Simulation summary

[LDA] BN (P3m1), Be replacing B (Be_B) (site 1 of 2), +1% equibiaxial strain parallel to (0001), Be doping level 25% (remark: doubtful): total spin magnetic moment of the cell = 0.406 μ_B, maximum local spin moment = 0.136 μ_B
[PBEsol+D3(BJ)] BeTeO4 (I-4), neutral Te monovacancy (V_Te), 30-atom simulation cell: total spin magnetic moment of the cell = 2 μ_B, maximum local spin moment = 0.393 μ_B
[LDA] In4AlP4As (Cm), neutral As interstitial, 30-atom cell (remark: doubtful): total spin magnetic moment of the cell = 0.418 μ_B, maximum local spin moment = 0.060 μ_B
[LDA] Ga2SeS (P-6m2), Sn replacing Ga (Sn_Ga) (next to 1 Ga and 3 Se), substitution level 1/16 (remark: doubtful): total spin magnetic moment of the cell = 0.002 μ_B, maximum local spin moment = 0.000 μ_B
[PBEsol] ScAl3O6 (R3), Ge substituting for Sc, 1 in 4: total spin magnetic moment of the cell = 1 μ_B, maximum local spin moment = 0.326 μ_B
[PBEsol] AlGaO3 (R3c), neutral Al monovacancy (V_Al), 40-atom simulation cell: total spin magnetic moment of the cell = 3 μ_B, maximum local spin moment = 0.339 μ_B
[PBEsol] N-melilite La2Si3N4O3, B replacing Si (B_Si) (next to 4 N), 16.7% B doping: total spin magnetic moment of the cell = 0.943 μ_B, maximum local spin moment = 0.138 μ_B
[PBE+D3] clinopyroxene MgCaSi2O6, Cu replacing Mg (Cu_Mg), substitution level 1/4: total spin magnetic moment of the cell = 1 μ_B, maximum local spin moment = 0.786 μ_B
[r²SCAN] LiNbO3-type TaLiO3, N replacing O (N_O), 8.33% N doping: total spin magnetic moment of the cell = 1 μ_B, maximum local spin moment = 0.557 μ_B
[HSE06] 6H-SiC (P6_3mc), N replacing C (N_C) (site 2 of 3), substitution level 1/24 (remark: doubtful): total spin magnetic moment of the cell = 0.500 μ_B, maximum local spin moment = 0.008 μ_B
[PBE+D3(BJ)] HfSe2 (P-3m1), N replacing Se (N_Se), -0.5% equibiaxial strain parallel to (0001), N doping level 25% (remark: doubtful): total spin magnetic moment of the cell = 0.387 μ_B, maximum local spin moment = 0.141 μ_B
[revTPSS] CrH2 (Fm-3m), Hf substituting for Cr, 1 in 8 (remark: not the ground state; doubtful): total spin magnetic moment of the cell = 15.31 μ_B
[PBEsol] Ga2AlAs3 (P21), neutral Al-on-As antisite (next to 1 Al and 3 Ga), 24-atom cell (remark: doubtful: the moment doesn't fit the electron count, so bands are partly filled on this k-mesh): total spin magnetic moment of the cell = 0.767 μ_B, maximum local spin moment = 0.071 μ_B
[B3LYP] MoWS4 (Pmmn), Al replacing Mo (Al_Mo), 12.5% Al doping: total spin magnetic moment of the cell = 1 μ_B, maximum local spin moment = 0.447 μ_B
[r2SCAN+rVV10] MoW3S8 (Imm2), Fe replacing Mo (Fe_Mo), substitution level 1/4: total spin magnetic moment of the cell = 2 μ_B, maximum local spin moment = 1.503 μ_B
[PBEsol] Ge3Si3N8 (P-6), Sb substituting for Si, 1 in 6 (remark: doubtful): total spin magnetic moment of the cell = 0.500 μ_B, maximum local spin moment = 0.081 μ_B
[r²SCAN] GeSi2N4 (P2_1/m), C replacing N (C_N) (site 2 of 4), 12.5% C doping: total spin magnetic moment of the cell = 1 μ_B, maximum local spin moment = 0.383 μ_B
[PBEsol] MgSiN2 (P3m1), neutral Si monovacancy (V_Si), 36-atom simulation cell: total spin magnetic moment of the cell = 4 μ_B
[PBE] InAl3O6 (R3), N substituting for O (4-fold site), 16.7% N: total spin magnetic moment of the cell = 1 μ_B, maximum local spin moment = 0.572 μ_B
[rVV10] MoO3-II (P2_1/m), F replacing O (F_O) (site 2 of 3), 4.17% F doping (remark: doubtful: the moment doesn't fit the electron count, so bands are partly filled on this k-mesh): total spin magnetic moment of the cell = 0.556 μ_B, maximum local spin moment = 0.058 μ_B
[PBE] α-quartz SiO2, B replacing Si (B_Si), 11.1% B doping: total spin magnetic moment of the cell = 1 μ_B, maximum local spin moment = 0.219 μ_B
[PBE] β-Sn3N4, C replacing N (C_N) (site 1 of 2), 6.25% C doping: total spin magnetic moment of the cell = 1 μ_B, maximum local spin moment = 0.381 μ_B
[PBE] SnGe3Si2N8 (Pm), Ga replacing Si (Ga_Si) (site 1 of 2), substitution level 1/4 (remark: doubtful): total spin magnetic moment of the cell = 0.001 μ_B, maximum local spin moment = 0.000 μ_B
[PBE] MgCd4ZnTe6 (Cm), Sb substituting for Cd (site 4 of 4), 1 in 12: total spin magnetic moment of the cell = 1 μ_B, maximum local spin moment = 0.314 μ_B